Calculated properties

Within r²SCAN, a (110)-oriented slab of RuB2 (~7 Å thick, outermost B replaced by Al) is found to have a WF of 3.82 eV.
Within r²SCAN, a (100) film of YCu2Si2 (about 8 Å thick, with Ag for the outermost Cu) is found to have a WF of 4.39 eV.
Within HSE06, the (11-20) surface of Nb4AlC2As (P-6m2) (4.8 Å film) is found to have a WF of 3.87 eV.
Within PBEsol, monoclinic Pd3Ni7(100) surface (#12) (12.7-Å-thick slab) is found to have a WF of 4.70 eV.
rhombohedral Pt2NiAl4(10-10) surface (#166) (6.0-Å-thick slab) was studied in HSE06, where its WF equals 4.21 eV.
cubic TiSe2(001) surface (#227) (12.6-Å-thick slab) was studied in vdW-DF3-opt2, where its WF equals 5.67 eV.
Within r²SCAN, hexagonal La2Rh3Zn(10-10) surface (#194) (4.8-Å-thick slab) is found to have a WF of 2.61 eV.
Within PBEsol, the (110) surface of TaPd (P4/nmm) (4.6 Å film) is found to have a WF of 4.43 eV.
A (111)-oriented slab of Ti3Te (~7 Å thick, outermost Ti replaced by Zr) was studied in MS1, where its WF equals 3.84 eV.
tetragonal Sn4PSe3(100) surface (#139) (8.7-Å-thick slab) was studied in LDA, where its WF equals 4.50 eV.
tetragonal Ga2Al(001) surface (#123) (6.1-Å-thick slab) was studied in r²SCAN, where its WF equals 4.62 eV.
Within v2-sregTM, a (110)-oriented slab of ZrAuZn2 (~9 Å thick, outermost Zn replaced by Cd) is found to have a WF of 4.03 eV.
Within PBEsol, tetragonal NaFe2Sb2(100) surface (#139) (5.2-Å-thick slab) is found to have a WF of 3.41 eV.
Within r2SCAN+SOC, Hf2AlC MAX phase(11-20) surface (8.1-Å-thick slab) is found to have a WF of 3.20 eV.
Within PBEsol, the (100) surface of SrMgZnGa2 (I-4m2) (8.7 Å film) is found to have a WF of 3.55 eV.
The (10-10) surface of Ta2PdAl3 (P63/mmc) (13.4 Å film) was studied in r²SCAN, where its WF equals 4.21 eV.
orthorhombic LaCoO3(001) surface (#62) (8.1-Å-thick slab) was studied in r²SCAN, where its WF equals 5.09 eV.
Within MS-B86bl, a (10-10) film of YbAuSb (about 8 Å thick, with Ag for the outermost Au) is found to have a WF of 3.97 eV.
The (010) surface of Ti3Ir (Immm) (6.6 Å film) was studied in HSE06, where its WF equals 4.55 eV.
Within r²SCAN, the (110) surface of Ta5Mo (P4/mmm) (4.6 Å film) is found to have a WF of 4.64 eV.
Within TM, orthorhombic MgYRh(001) surface (#62) (12.7-Å-thick slab) is found to have a WF of 3.21 eV.
Within HISS+SOC, the (101) surface of Pt4Ag (I4/m) (9.9 Å film) is found to have a WF of 5.10 eV.
tetragonal HfTiCu(110) surface (#129) (6.5-Å-thick slab) was studied in LDA, where its WF equals 3.66 eV.
Within r²SCAN, the (100) surface of Rh2In2Sn (P4/mbm) (10.6 Å film) is found to have a WF of 4.46 eV.